Within PBE+D3(BJ), a neutral v_V center (next to 6 S) in ordered VSSe0.5Te0.5 (P3m1, No. 156) (36-site supercell) is found to have an electronic DOS in a window of about ±0.4 eV centered on the Fermi energy of 0.540 states/eV per atom, a spin polarization around the Fermi energy of -16.89 %, a net spin magnetic moment per cell of 7.932 Bohr magnetons and a maximum site-projected spin moment of 0.742 Bohr magnetons.